Formula, Symmetry, Functional, Calculated E_g (direct) [eV]
AgTaO3, F-43m, r2SCAN, 1.61